First-principles data

Formula & Symmetry & Method & Elastic tensor component C11 [GPa] & Elastic tensor component C12 [GPa] & Elastic tensor component C13 [GPa] & Elastic tensor component C33 [GPa] & Elastic tensor component C44 [GPa] & Highest Γ-point phonon frequency of the simulation cell [cm^-1] \\
\hline
Hf2Ir3 & I4/mmm & PET-OMAD-S (machine-learned potential) & 153.9 & 304.7 & 178.8 & 262.4 & 33.16 & 172.9 \\